Fe8 Mn1 Ni3 in Pmmm, under 5 GPa pressure | HSE03 | total magnetic moment per atom: 2.5 μB/atom
S2 Se2 Sr5 Te1 in Immm | GAM | calculated smallest direct gap: 2.340 eV
As1 Co1 Ir1 La1 P1 in C222 | DFT (PBEsol) | wavenumber of the lowest-lying optical phonon at the Brillouin zone centre (negative if imaginary): 32.77 cm^-1
Ir1 Sn1 in R-3m | optB88-vdW (remark: doubtful: it includes the strain energy of another functional's geometry) | relative total energy (P63/mmc phase taken as zero): 336.6 meV/atom
Ag2PtF6 in P-3m1 | SCAN (remark: without LO-TO splitting) | maximum zone-center phonon frequency (no LO-TO splitting): 579 cm^-1
Ag2 Pb1 S3 in Cc | HSE06 hybrid DFT (remark: doubtful: the gap is so narrow that the bands may be crossed or inverted) | calculated energy gap: 0.1 eV
Se4 Ta1 W1 in Cmm2 | r²SCAN+rVV10 | E_f: -0.7 eV atom⁻¹
C4 N1 Ti5 in Immm, +2.25% biaxial strain in (010), no Poisson relaxation | OFR2 | calculated energy gap: 0.0 eV